{"compound": "Pb₂In₂S₅", "space_group": "#63", "method": "r²SCAN", "ΔE_f [eV per atom]": -0.67}
{"compound": "MgTi₃Ta₂Mo₂C₈", "space_group": "#166", "method": "r²SCAN", "D_calc [g cm⁻³]": 8.03, "ΔE vs. competing phases [meV per atom]": 79, "cohesive energy [eV per atom]": 7.05, "electronic density of states at the Fermi level N(E_F) [per eV per atom]": 0.11}
{"compound": "MgZnS2", "space_group": "Pmn21", "method": "ensemble Monte Carlo (on r²SCAN's valleys corrected by HSE06)", "average electron transit velocity for the first 50 nm traveled in a 100 kV/cm field [10⁷ cm/s]": 1.57, "electron drift velocity v_d at E = 100 kV/cm [10⁷ cm/s]": 1.75}
{"compound": "Be4TeS3", "space_group": "I-42m", "method": "G0W0 with spin-orbit coupling", "calculated energy band gap [eV]": 3.73}
{"compound": "(101̄4)-oriented Ni₂Mn₂Cr₂O₉ surface", "space_group": "#165", "method": "r²SCAN+U", "surface energy σ [J/m^2]": 1.63}
{"compound": "BaBiFeTiO6", "space_group": "Pmc21", "method": "r²SCAN+U, for one domain at 0 K", "absolute c-axis piezoelectric strain coefficient d_33 [pC/N]": 64.2}
{"compound": "(301)-oriented Co₆NiCuB₄ surface", "space_group": "#6", "method": "r²SCAN", "surface energy σ [J/m^2]": 2.74}
{"compound": "In₃S₄", "space_group": "#166", "method": "PBEsol", "ω_ln [meV]": 11.5, "clean-limit London penetration depth [nm]": 72, "superconducting coherence length in the clean limit [nm]": 582, "superconducting gap variation over the Fermi surface [%]": 50, "product λ⟨ω²⟩ of EPC constant and mean square phonon frequency [meV²]": 136}